{"formula": "gas-phase reaction TiCl3(SH) → TiCl3 + SH", "xc": "PBE0-D3(BJ)", "remark": "not checked against measurements", "enthalpy of bond dissociation at 298 K [kJ mol⁻¹]": 266.1, "entropy of reaction at 298 K and 1 bar [J/(mol K)]": 142}
{"formula": "the gas-phase reaction RuH2(CO)4 → RuH2(CO)3 + CO", "xc": "CCSD(T)//PBE0-D3(BJ)", "enthalpy of bond dissociation at 298 K [kJ mol⁻¹]": 152.7}
{"formula": "gas-phase reaction Ir(hfac)(C2H4)2 → Ir(C2H4)2 + hfac", "case": "hfac: hexafluoroacetylacetonato", "xc": "ωB97M(2)//PBE0-D3(BJ)", "remark": "not checked against measurements", "enthalpy of bond dissociation at 298 K [kJ mol⁻¹]": 418.4}
{"formula": "gas-phase reaction HfF2Cl2 → HfFCl2 + F", "xc": "CCSD(T)//PBE0-D3(BJ)", "remark": "not checked against measurements", "enthalpy of bond dissociation at 298 K [kJ mol⁻¹]": 668.7}
{"formula": "gas-phase reaction Ta(nBu)Cl4 → TaCl4 + nBu", "xc": "CCSD(T)//PBE0-D3(BJ)", "enthalpy of bond dissociation at 298 K [kJ mol⁻¹]": 222.0}
{"formula": "gas-phase reaction ScCl2Br → ScCl2 + Br", "xc": "CCSD(T)//PBE0-D3(BJ)", "remark": "not checked against measurements", "enthalpy of bond dissociation at 298 K [kJ mol⁻¹]": 436.7}
{"formula": "gas-phase reaction SO2Cl2 → SO2Cl + Cl", "xc": "PBE0-D3(BJ)", "remark": "not checked against measurements", "enthalpy of bond dissociation at 298 K [kJ mol⁻¹]": 250.9, "entropy of reaction at 298 K and 1 bar [J/(mol K)]": 151}
{"formula": "the gas-phase reaction InH2(iPr) → InH2 + iPr", "xc": "ωB97M(2)//PBE0-D3(BJ)", "remark": "not checked against measurements", "enthalpy of bond dissociation at 298 K [kJ mol⁻¹]": 233.3}